Computed values

Within DFT-r2SCAN, Cl solute at the Σ5(210)[001] STGB in fcc Ir (Ir substitutional site, 0.9 Å off the boundary plane, 1 solute/0.83 nm²) (remark: this method missed its lab check) is found to have an E_seg vs. substitutional solute in bulk Ir (E_seg < 0: segregation favored) of -1.86 eV.